Calculated properties

| Formula | Symmetry | System | Functional | ΔM_tot of the cell on adding one B atom [μB] |
|---|---|---|---|---|
| Co2AlSi2 | P-3m1 | interstitial B | DFT-r2SCAN | 0.00 |
| magnesium sesquicarbide | C2/m, no. 12 | interstitial boron atom | DFT-r2SCAN | 1 |